Simulation summary

Crystal  Symmetry  Method  Volume [Å³ per atom]
Cu8GaSi2  Immm  r²SCAN  12.3